DFT results

r2SCAN predicts that the (10-10) facet of RbSnP (rubidium tin phosphide) (space group No. 186) has a surface energy of 0.4 J/m².

r2SCAN predicts that the (101) surface of LaVC2 (space group Pnma) has a surface energy of 1.2 J/m².

r2SCAN predicts that the (11-20) facet of Zr3N4 (zirconium nitride) (space group No. 176) has a surface energy of 1.1 J/m².

r²SCAN+rVV10 gives the (061) facet of (CO2)(TeF6)2 (space group No. 12) a surface energy of 0.1 J/m².